Computed values

[r2SCAN on r2SCAN+rVV10 geometries] bare amorphous InGaZnO4, O atom (bonded to C, and to Zn of the surface) of intact adsorbed acetic acid, coverage 0.86 per nm² (remark: one small patch, and a learned potential made the glass; at best metastable, as a reacted form is lower): ground-state partial charge on O from Bader analysis = -1.25 e, Bader charge of O with the core hole (hole charge included) = -0.72 e, core-hole-induced increase in the adsorbate's Bader electron count (overestimates CT) = 0.17
[r2SCAN+rVV10] shorted metal-ferroelectric-metal structure of Pca2_1 HfO2(001) with Nb(110) as top and bottom electrodes, 8 cation planes thick, bcc Nb strained to fit the film, abrupt single-domain model, polarization counted from cubic fluorite, at the interface that the polarization points away from (remark: not checked against measurements): interfacial O–Nb contact density (O in the film, Nb in the electrode) = 22.9 per nm², smallest interatomic separation between film-side O and electrode-side Nb = 2.12 Å, interatomic distance averaged over O(film)···Nb(electrode) contacts = 2.22 Å, interfacial Hf–Nb contact density (Hf in the film, Nb in the electrode) = 28.0 per nm², smallest interatomic separation between film-side Hf and electrode-side Nb = 2.95 Å, interatomic distance averaged over Hf(film)···Nb(electrode) contacts = 3.53 Å